[rev-vdW-DF2//r2SCAN+rVV10] H-covered Si(001)-2×1, strained by +1.5% in its plane, reaction Ge2H6(g) + H* → GeH3* + GeH4(g) (exchange with a surface group; the molecule's Ge atom gives one of its own H atoms to the leaving group, and takes the surface's) at a surface Si atom, 2.44 nm² cell (remark: not checked against measurements): E_ads of the unreacted molecule (negative = bound) = -0.37 eV, ΔE_rxn from the separated reactants to the separated products = -0.17 eV, energy of the adsorbed products relative to the separated reactants, before desorption = -0.39 eV, desorption energy of the gaseous product = 0.22 eV
[rev-vdW-DF2] NO* → N* + O* on Al/Sc-terminated Al3Sc(111): transition-state N–O bond length for the bond being broken = 1.64 Å, magnitude of the imaginary frequency at the transition state in the rigid-slab approximation = 313 cm⁻¹, net QTAIM charge on the adsorbate in the transition state = -2.42 e, ZPE difference between transition state and initial state = -0.05 eV